* (100) Ni2GeSi surface in No. 31, t_film = 8.4 Å: PBE density of states within about 0.2 eV of the Fermi energy 0.441 states/eV per atom
* orthorhombic RuB2: BLYP density of states within about 0.2 eV of the Fermi energy 0.213 states/eV per atom
* (110) Mn2NiAg surface in No. 123, t_film = 8.1 Å: PBE (remark: doubtful) density of states within about 0.2 eV of the Fermi energy 0.463 states/eV per atom, spin polarisation of the electronic states near the Fermi level -35.34 %
* Mn3Pd2Au in No. 65: PBEsol density of states within about 0.2 eV of the Fermi energy 0.613 states/eV per atom, spin polarisation of the electronic states near the Fermi level -51.86 %, largest atomic spin magnetic moment 3.790 μ_B
* MgPd, (110) film, about 9 Å thick, with Ca for the outermost Mg: PBE (remark: doubtful) density of states within about 0.2 eV of the Fermi energy 0.402 states/eV per atom
* D019 NbCo3: WC density of states within about 0.2 eV of the Fermi energy 0.988 states/eV per atom
* TiIrSi2 in P21/m: LDA density of states within about 0.2 eV of the Fermi energy 0.547 states/eV per atom
* NbWS2Se2 in No. 8: PBE+D3(BJ) density of states within about 0.2 eV of the Fermi energy 0.511 states/eV per atom
* (010) Pt6STe5 surface in No. 8, t_film = 11.7 Å: PBE density of states within about 0.2 eV of the Fermi energy 0.360 states/eV per atom
* (11-20) HfZr surface in No. 187, t_film = 9.7 Å: PBEsol (remark: doubtful) density of states within about 0.2 eV of the Fermi energy 0.919 states/eV per atom
* (001) LiNiO2 surface in No. 141, t_film = 8.3 Å: r2SCAN density of states within about 0.2 eV of the Fermi energy 0.450 states/eV per atom
* CuSe in P4/nmm, sheet, 3 layers: r2SCAN+D3(BJ) density of states within about 0.2 eV of the Fermi energy 0.707 states/eV per atom
* (111) K2MoCl6 surface in No. 225, t_film = 22.5 Å: PBEsol density of states within about 0.2 eV of the Fermi energy 0.579 states/eV per atom, spin polarisation of the electronic states near the Fermi level 100 %, largest atomic spin magnetic moment 1.269 μ_B
* TiSi in Cmmm, (010) surface, 8.3 Å film: r2SCAN+rVV10 density of states within about 0.2 eV of the Fermi energy 0.752 states/eV per atom
* A15 Ta: revPBE density of states within about 0.2 eV of the Fermi energy 0.945 states/eV per atom
* SnSeTe in No. 156: PBE+D3(BJ) density of states within about 0.2 eV of the Fermi energy 0.514 states/eV per atom, Fermi-surface average of vF 7.253 10⁵ m/s